Crystal & Space group & Method & Nearest-neighbour Pd–Si distance [Å] & Nearest-neighbour Sr–Pd distance [Å] \\
\hline
SrPd$_4$Si$_4$ & I4/m & DFT-r2SCAN & 2.43 & 3.20 \\